{"compound": "CO-precovered Ir(111) (3.9 CO per nm²) with adsorbed CH₃", "system": "cell cross-section 1.03 nm^2", "method": "rev-vdW-DF2", "minimum adsorbate–surface C–Ir distance [Å]": 2.13, "d_C–H of the adsorbed species [Å]": 1.10}